Si (Fd-3m), cleavage through a sheet of interstitial Cu in the (111) plane, 1.95 Cu per nm² or 1 per 4 primitive cells of the plane, neutral cell, cut between atomic planes 2.36 Å apart, with Cu on the relaxed surface after cleaving; r2SCAN (remark: may depend on the slab's thickness; on a k-mesh that may miss the band edges); calculated energy gap of the slab with surface states taken into account: 0.00 eV
reaction Co(acac)3* → Co(acac)2* + acac* on Si-terminated CoSi2(111) precovered with 4.0 Si per nm², 1.49 nm² cell, acac: acetylacetonate; optB88-vdW//rev-vdW-DF2 (remark: the same calculation in rev-vdW-DF2 missed its lab check on clean surfaces' barriers; DFT didn't follow the whole path); activation energy (Ea) relative to the adsorbed reactant state: 0.18 eV; ETS relative to the gas-phase reactant: -1.41 eV